Calculated properties

bare TiN(100), reaction HfCp(OMe)3 → C8H13HfO3* + H* (by C-H scission, with the H going to the surface's N; HfCp(OMe)3 = (cyclopentadienyl)trimethoxohafnium), 1.16 nm² cell
functional: r2SCAN+rVV10
d_H-N (new bond, product state): 1.07 angstrom

a-Si3N4 with 4.3 NH2/nm² and 4.3 NH/nm², reaction triazole → C2H2N3* + H* (by N-H scission, opening one of the surface's Si-N bonds; triazole = 1,2,4-triazole), 1.16 nm² surface unit cell
functional: r2SCAN+rVV10
remark: its edge-sharing tetrahedra may be unusually reactive; one patch of a glass that a learned potential made; the slab has a lower form
d_H-N (new bond, product state): 1.01 angstrom
d_N-Si (new bond, product state): 1.83 angstrom